{"formula": "AsB3O6", "sg": "C2, no. 5", "xc": "r2SCAN meta-GGA", "bulk modulus [GPa]": 59}
{"formula": "Ga3BAsBi3", "sg": "Cm", "xc": "PET-OMAD-S (machine-learned potential)", "bulk modulus [GPa]": 52}
{"formula": "Mg2ScIn", "sg": "P4/mmm", "xc": "HSE06 hybrid DFT", "bulk modulus [GPa]": 55}
{"formula": "Rb3Al2GaBi3H3", "sg": "R3, no. 146", "xc": "MACE-MPA-0 (machine-learned potential)", "bulk modulus [GPa]": 21}
{"formula": "SrMgRh2N2", "sg": "P4/mmm, no. 123", "xc": "PET-OMAD-S (machine-learned potential)", "bulk modulus [GPa]": 112}
{"formula": "InGaS2", "sg": "Cm", "xc": "rev-vdW-DF2", "bulk modulus [GPa]": 33}
{"formula": "LaNi4Ge", "sg": "Cmmm", "xc": "PET-OMat-S (machine-learned potential)", "bulk modulus [GPa]": 128}
{"formula": "Ru6Zn2SiGe3", "sg": "I4mm, no. 107", "xc": "MACE-MPA-0 (machine-learned potential)", "bulk modulus [GPa]": 203}